r2SCAN+rVV10 gives HBr adsorbed on amorphous HfO2 with 6.7 OH per nm² (coverage 0.84 per nm², intact) (remark: not checked against measurements; one small patch, and a learned potential made the glass; at best metastable, as a reacted form is lower in r2SCAN+rVV10) an E_slab+ads − E_slab − E_ads,free of -0.44 eV. rev-vdW-DF2 gives MoO2Cl2 adsorbed on H-precovered Mo(321) with 10.8 H atoms per nm² (cell cross-section 1.11 nm^2) (remark: this method missed its lab check on clean surfaces; a pose with a barely broken bond is lower; an adsorbed state may be short-lived; it may split as it lands) a chemisorption or physisorption energy (negative if bound) of -4.51 eV and a coverage-induced change in adsorption energy from the clean surface (positive if weaker) of 1.65 eV.